DFT results

Calculations on FrCmCl4 (space group P-1) (at 300 K) with r²SCAN+rVV10 yield a 50% thermal conductivity accumulation frequency of 20 cm^-1 and a 90% thermal conductivity accumulation frequency of 71 cm^-1. Calculations on SrMn2AsP (space group I4mm) (for T = 300 K) with DFT-r2SCAN yield a 50% thermal conductivity accumulation frequency of 60 cm^-1 and a 90% thermal conductivity accumulation frequency of 161 cm^-1.